According to ωB97X-D3(BJ), gaseous SiHFBrI (name: bromofluoroiodosilane) has a Br-Si-I angle of 111 degrees, a F-Si-H angle of 109 degrees, a F-Si-I angle of 109 degrees and a H-Si-I angle of 111 degrees.